Calculated properties

At the r²SCAN on r²SCAN+rVV10 geometries level, a Ti atom (in C6H18N3Ti; bonded to 3 N, and to 3 Pd of the surface) of the adsorbed product of the step Ti(NMe2)4 → Ti(NMe2)3* + NMe2* on clean Pd(111) surface (adsorbed at a surface density of 0.95 × 10¹⁴ per cm²) (remark: the product may have lower forms) shows a ground-state q_Bader(Ti) of 1.86 e, a net Bader charge of the core-ionized titanium atom, core-hole charge included of 1.51 e and a number of electrons gained by the adsorbate on core-hole formation from Bader analysis, which overestimates the charge transfer of 1.13. According to DFT-r2SCAN, W substituting for Cu at the coincidence interface of Al-terminated θ-CuAl2(001) with Ta-terminated WC-type TaN(0001) (1 solute per 1.08 nm², 3:15 surface unit cell match, twist angle 15°, TaN strain 0.1% and -3.7%) (remark: not checked against measurements; an idealized interface, with no sites tried inside the TaN) has an E_seg,min (from a substitutional site in bulk CuAl2, negative if bound) of -1.38 eV. According to r²SCAN on HSE06 geometries, Ca on Al's site next to interstitial Cu in α-Al2O3 in R-3c (charge +2, spin 1, about C1 symmetry, nucleus: O with 1 Cu at 1.87 Å, 3 Al at 1.88 to 2.10 Å and 1 Ca at 2.33 Å, 1.87 Å from the atom with the most spin) has a ¹⁷O CQ of -3.81 MHz and a spin density integrated over the atom's Voronoi cell of 0.193 electrons. At the LAK on r²SCAN geometries level, an O atom (bonded to 2 Ga and 1 Zn; 2.49 Å from the defect) at an O vacancy holding one H (charge -1; as H on metal; the missing O was bonded to 3 Ga; nearest metals Ga at 1.5 Å, Ga at 1.5 Å, Ga at 1.8 Å, Ga at 3.3 Å and Ga at 3.5 Å) in amorphous Ga-Zn-O with Ga:Zn = 5:1 (remark: such values missed their lab check; a learned potential made the glass; metals trap two of the electrons) shows a ¹⁷O quadrupolar coupling constant C_Q of 5.68 MHz. At the r²SCAN on HSE06 geometries level, N on B's site next to a vacancy of B in h-BN in P63/mmc (at the measured lattice, charge +1, spin 1, about C2v symmetry, nucleus: B with 3 N at 1.43 to 1.47 Å, 2.51 Å from the atom with the most spin, mean of 2 alike) (remark: in a test radical the isotropic part was over 25% off the all-electron value) shows an isotropic ¹¹B hyperfine coupling constant of -1.17 MHz and a ¹¹B anisotropic hyperfine constant b (A∥ = a + 2b) of -0.55 MHz. At the r²SCAN+rVV10 on rev-vdW-DF2 geometries level, an ordered monolayer of the phosphonic acid C11H25O3P (R-PO(OH)2 → RPO3H* + ½ H2, R = undecyl) on bare Ni(111) surface (4.81 molecules per square nanometre, with 1 in the computational cell) (remark: not checked against measurements) shows a SAM formation energy per molecule vs the unfunctionalized surface and gas-phase precursor (negative if exothermic) of -2.72 eV and a work function of the surface without the monolayer of 5.02 eV. At the DFT-HSE06 level, Ga on P's site in zinc-blende GaP in F-43m (charge 0, spin 1, about C3v symmetry, nucleus: P with 4 Ga at 2.36 Å, 7.72 Å from the atom with the most spin, mean of 6 alike) (remark: the ground state is unsure; the isotropic part lacks core polarization) shows a ³¹P A-tensor principal component of least magnitude of 5.01 MHz, a ³¹P principal hyperfine coupling constant (intermediate in magnitude) of 5.19 MHz and a ³¹P principal hyperfine coupling constant (largest in magnitude) of 15.5 MHz. According to PBEsol on HSE06 geometries, substitutional C on the N site adjacent to substitutional C on the N site in wurtzite AlN (charge +1, spin 1/2, about Cs symmetry, nucleus: Al with 2 N at 1.82 Å and 2 C at 1.87 to 1.97 Å, 1.87 Å from the atom with the most spin) (remark: this charge is never the stable one; the isotropic part lacks core polarization) has a ²⁷Al isotropic hyperfine coupling constant of -12.1 MHz and a b(²⁷Al) = (A∥ − A_iso)/2 of -0.81 MHz. According to harmonic transition-state theory on r²SCAN+rVV10//rev-vdW-DF2, the reaction Al(C2H5)3* → Al(C2H5)2* + C2H5* on Al-terminated γ-TiAl(110) precovered with 17.5 F per nm² (supercell area of 1.37 nm²) (remark: the same calculation in rev-vdW-DF2 missed its lab check on clean surfaces' barriers; the surface itself rearranges; the layer has a lower arrangement that the search missed; the barrier may be too high, as the path starts above the reactants' lowest state; the search may have missed a lower arrangement of the layer; may include a further rebuilding of the surface; the slab's lower magnetic state isn't used; may be too fast, as any rise to the separated fragments isn't counted) has a decadic logarithm of the forward rate coefficient in s⁻¹ at 200 °C of 4.8, a decadic logarithm of the forward rate coefficient in s⁻¹ at 300 °C of 6.1 and a decadic logarithm of the forward rate coefficient in s⁻¹ at 400 °C of 7.0. According to DFT-PBEsol, the band of the bend of SiH bonded to three Rh (2 modes per cell) at the reacting site before the step SiH3* → SiH2* + H* (earlier: SiH4 dissociates at its bond to H) on clean Rh(111) surface (1.0 nm² surface cell) (remark: not checked against measurements; two H had left the Si atom beforehand, which the equation doesn't show) has an integrated IR absorption intensity per cell, polarised along the surface normal of 0.0 km/mol. At the HSE06 on r²SCAN geometries level, an O atom (bonded to 2 In and 1 Ga; 2.29 Å from the defect) at an O vacancy holding two H (charge 0; as two H on metals; the missing O was bonded to 3 In and 1 Ga; nearest metals In at 1.9 Å, In at 2.1 Å, Ga at 2.4 Å, In at 2.5 Å and In at 3.9 Å) in amorphous In-Ga oxide (In:Ga = 1:1) (remark: such values missed their lab check; a learned potential made the glass) shows a ¹⁷O quadrupolar coupling constant C_Q of 6.40 MHz. At the B3LYP-D4/C-PCM level, the second transition state in the aqueous cleavage of the Si-O bond of Si(OH)2-O in the ring Si(OH)2O(SiH2O)4 (a cluster model of SiO2) by HF with HCl (3 further explicit waters, etchant at 1 mol/L, its parts already together, associative path; at this point: H transfer) shows a length of the Si–O bond to the leaving group of 1.819 angstrom and an absolute value of the imaginary frequency of 281 cm^-1. At the r²SCAN with semicore states level, a Ga atom (bonded to 5 O at 1.87 to 2.14 Å) in amorphous InGaZnO4 quenched at 3 K/ps (quenched structure 6, no defects) (remark: such values missed their lab check; a learned potential made the glass) shows a ⁷¹Ga quadrupole coupling C_Q (eQV_zz/h) of -19.0 MHz. At the LAK on r²SCAN geometries level, a Ga atom (bonded to 5 O; 3.86 Å from the defect) at an O vacancy holding two H (charge 0; as two H on metals; the missing O was bonded to 3 Ga; nearest metals Ga at 1.8 Å, Ga at 1.9 Å, Ga at 2.0 Å, Ga at 2.8 Å and Ga at 3.2 Å) in Ga2O3 in the amorphous state (remark: such values missed their lab check; a learned potential made the glass) shows a ⁷¹Ga quadrupole coupling C_Q (eQV_zz/h) of -28.2 MHz. According to HSE06-D3(BJ)//r²SCAN+rVV10, the reaction Sn* + 4 F* + NMe3(g) → Sn vacancy + SnF4(NMe3)(g) at a top Sn atom (originally bonded to 6 F) on (001) SnF4 (1.65 nm² supercell) (remark: not checked against measurements) has an overall reaction energy per atom removed of 2.59 eV. According to PBEsol ΔSCF on r²SCAN geometries, Al on Ge's site next to S on Ge's site in diamond-cubic Ge in Fd-3m (at the measured lattice, charge +1, atom: Ge with 3 Ge at 2.43 to 2.46 Å and 1 Al at 2.45 Å, 2.5 Å from the defect) (remark: such values missed their lab check; one k-point can split like atoms by about 0.3 eV) has a Ge 2p binding energy shift with respect to the pristine bulk of -0.15 eV. At the DFT (LDA) level, rock-salt CaO with 2 Mg for Ca in 16 formula units (one quasi-random cell, stress-free, space group Fmmm, pseudocubic axes a ≤ b ≤ c) (remark: the same calculation in PBEsol on the r2SCAN+rVV10 structure missed its lab check) shows an ε∞ along a of 3.83, a high-frequency dielectric constant along b of 3.84 and a high-frequency relative permittivity parallel to the c axis of 3.84. At the transition-state theory with Eckart tunneling on ωB97M-V//ωB97X-D3(BJ) level, the bimolecular gas-phase exchange SiF3CH2CH3 + Zn(C2H5)2 → SiF2(CH2CH3)2 + Zn(C2H5)F (remark: not checked against measurements) shows a log10(k∞/k_coll) at 100 °C of -20.6, a log10(k∞/k_coll) at 200 °C of -17.6, a log10(k∞/k_coll) at 300 °C of -15.7 and a log10(k∞/k_coll) at 400 °C of -14.3. At the r²SCAN+rVV10 level, initially bare diamond(100), with symmetric dimers (2×1), after adsorbing 4.0 HCl per nm² (1.01 nm² supercell) (remark: from a provisional projection; r2SCAN+rVV10's magnetism here may be an artefact) shows an average H–C ICOHP of added H bonded to 1 C of -8.33 eV and a mean H-C bond order (ICOBI) for added H bonded to 1 C of 0.90. According to r²SCAN with a full core hole, an O atom (neighbours Ga at 1.97 Å (which has 4 O), Ga at 1.99 Å (4 O), Zn at 2.11 Å (4 O), In at 2.30 Å (6 O); 2.21 Å from the defect) at an O vacancy (charge +2; the missing O was bonded to 1 In, 1 Ga and 1 Zn; nearest metals Ga at 2.1 Å, Zn at 2.1 Å, In at 2.3 Å, In at 3.7 Å and In at 3.8 Å) in amorphous In-Ga-Zn oxide (In:Ga:Zn = 2:1:1) (remark: such values missed their lab check; a learned potential made the glass) has an O K-edge absorption onset shift relative to the same atom without the defect of 0.34 eV and an O K-edge NEXAFS centroid shift referenced to the same atom without the defect of 0.00 eV. At the optB88-vdW//rev-vdW-DF2 level, MoO2Cl2 on Al-precovered Mo(321) (5.4 Al/nm²) (supercell area of 1.11 nm²) (remark: the same calculation in rev-vdW-DF2 missed its lab check on clean surfaces; it may split as it lands; an adsorbed state may be short-lived) shows a ΔE_ads relative to the clean surface (positive = weaker adsorption) of 0.74 eV. At the DFT-r2SCAN level, a Ga atom (bonded to 4 O; to 5 O without the defect; 2.38 Å from the defect) at an O vacancy (charge +2; the missing O was bonded to 1 In, 2 Ga and 1 Zn; nearest metals In at 2.1 Å, Zn at 2.3 Å, Ga at 2.4 Å, Ga at 2.4 Å and In at 2.8 Å) in amorphous In-Ga-Zn-O (In:Ga:Zn = 1:3:2) (remark: such values missed their lab check; a learned potential made the glass) shows a ⁷¹Ga quadrupole coupling C_Q (eQV_zz/h) of 17.7 MHz and a quadrupolar asymmetry parameter ηQ of 0.56. According to DFT-HSE06, the oxygen vacancy with added fluorine near the interface between HfSiO4 and (001) silicon (a-HfSiO4 region, 0.4 Å from interface 1 (top face of Si(001) facing HfSiO4)) (remark: one site in one model; not checked against measurements) has a passivation reaction energy referenced to molecular F2 (EF at Si mid-gap, negative = exothermic) of -4.52 eV and a reaction energy for passivation by HF with release of 1/2 H2 (EF at Si mid-gap, negative = exothermic) of -1.62 eV. According to DD-PBE0 on HSE06 geometries, W on Hf's site next to a vacancy of O in monoclinic HfO2 in P21/c (charge -1, spin 3/2, on the O site with 3 Hf at a mean 2.08 Å, about C1 symmetry, nucleus: O with 1 W at 2.13 Å and 3 Hf at 2.13 to 2.21 Å, 2.13 Å from the atom with the most spin) has an isotropic hyperfine interaction with the oxygen-17 nucleus of -2.26 MHz, an axial component of the ¹⁷O hyperfine tensor, (A∥ − A_iso)/2 of 2.62 MHz, a ¹⁷O CQ of -1.61 MHz and a spin density integrated over the atom's Voronoi cell of 0.138 electrons. At the harmonic transition-state theory on optB88-vdW//rev-vdW-DF2 level, CH3CH* dissociation to CH2CH* and H* on C54-phase TiSi2(131) with mixed Si/Ti termination (indexed with a < b < c) (remark: the same calculation in rev-vdW-DF2 missed its lab check on barriers) shows a decadic logarithm of the forward rate coefficient in s⁻¹ at 200 °C of 6.8, a decadic logarithm of the forward rate coefficient in s⁻¹ at 300 °C of 7.9, a decadic logarithm of the forward rate coefficient in s⁻¹ at 400 °C of 8.6 and a log10 kb (s⁻¹ per site, unit coverages) at 300 °C of 8.9. At the r²SCAN+rVV10 level, the band of the antisymmetric Si-O stretch of O bonded to two Si (2 modes per cell) at the reacting site after the step O-H* + SiPh(OMe)3 → O-SiPh(OMe)2* + MeOH on Q³ α-cristobalite SiO2(101) surface (4.9 SiOH nm⁻²) (1.6 nm² surface cell) (remark: such values missed their lab check in r2SCAN+rVV10; the product may have lower forms) shows an intensity-weighted band center in the harmonic approximation of 1158 cm^-1 and an ω_harm (D in place of H) of 1154 cm^-1. According to PW6B95-D3(BJ) on a saddle from the learned potential OrbMol-v2, the gas-phase silylation TaH3Cp2 + SiH4 → TaH2(SiH3)Cp2 + H2 (remark: not checked against measurements; DFT didn't confirm this saddle) has an electronic energy of the singlet transition state relative to the separated reactants of 121.2 kJ mol⁻¹. According to DFT-PBEsol, rock-salt GaN co-doped with 8.33 at.% Be and 8.33 at.% Zr (cation basis) (stress-free, Ga40Be4Zr4N48 SQS supercell, one configuration) (remark: the same calculation in r2SCAN+rVV10 missed its lab check) has an energy difference from the wurtzite phase, E − E_wurtzite of 668.9 meV per formula unit. According to optB88-vdW//rev-vdW-DF2, dissociation of adsorbed cyclo[C(O)CH2CH2CHCHCH2CH2CH] into cyclo[C(O)CH2CH2CCHCH2CH2CH]* and H* on Pt(111) (remark: the same calculation in rev-vdW-DF2 missed its lab check) has a forward barrier Ea,fwd, referenced to the adsorbed reactant of 0.78 eV. At the DFT-HSE06 level, a Si vacancy defect adjacent to substitutional P on the Si site in 3C-SiC (3C polytype, charge state -1, S = 1, approximately Cs symmetry) shows a total spin-up minus spin-down population of the C atoms of 1.92 electrons, a total spin-up minus spin-down population of the P atoms of 0.00 electrons and a total spin-up minus spin-down population of the Si atoms of 0.08 electrons. According to HSE06 ΔSCF, a Ga atom (bonded to 2 N at 1.89 to 1.95 Å and 2 O at 1.98 to 2.00 Å; bonded to the added O; 0.8 Å into the GaN from the interface at the Ga face (0001) of GaN) at an N vacancy with added O (charge +1; 1.3 Å into the GaN from the interface at the Ga face (0001) of GaN) in a stack of SiO2/GaN stack with interfaces on the polar GaN faces (remark: atoms' shifts narrowly missed their lab check; one small model of the interface) has a Ga 2p CLS vs. the mean BE in the defect-free GaN interior of 1.67 eV. According to DD-r²SCAN, a Mg vacancy defect in rocksalt MgO (M_tot = 4 μ_B at q = +2, M_tot = 3 μ_B at q = +1) (remark: the spin is unsure) has an ε(2+/+) − Ev of 1.12 eV and an Ec − ε(2+/+) of 7.51 eV.